DFT results

When a regular O atom (as a self-trapping site) near the interface of amorphous HfO2 on amorphous SiO2 (4.6 Å deep in the a-HfO₂ layer measured from interface 2, bonded to 2 Hf) is calculated with HSE (remark: one site in one model; this method missed its lab check), the isotropic O-17 hyperfine coupling constant of the atom with the largest spin density, charge state +1 is -49.3 MHz. We ran HSE on interstitial F near the interface of amorphous HfO2 on amorphous InGaZn4O7 (4.6 Å into the amorphous HfO2 from interface 1, bonded to 2 Hf at charge +1, bonded to 3 Hf at charge -1) (remark: one site in one model; this method missed its lab check) and found that its isotropic O-17 hyperfine coupling constant of the atom with the largest spin density, charge state 0 is -36.3 MHz. We ran HSE on oxygen interstitial close to the amorphous HfO₂/amorphous InGa₃Zn₂O₈ interface (in a-HfO₂, 0.1 Å from interface 2, nearest neighbours 1 In + 2 O (q = +2) and 2 Ga + 1 In + 1 Zn (q = -2)) (remark: one site in one model; the defect moves or rebonds away from this site; its depth differs with its charge; this method missed its lab check) and found that its isotropic O-17 hyperfine coupling constant of the atom with the largest spin density, charge state +1 is -54.7 MHz. We ran HSE on O interstitial near the interface of noncrystalline SiO₂ on noncrystalline InGaZnO₄ (model 2) (in InGaZnO₄ (amorphous), d = 4.0 Å from interface 2, bonded neighbours 2 In + 1 Zn and 2 In + 1 Zn in charge states +2 and -2, respectively) (remark: one site in one model; the defect moves or rebonds away from this site; this method missed its lab check) and found that its isotropic O-17 hyperfine coupling constant of the atom with the largest spin density, charge state +2 is -27.8 MHz.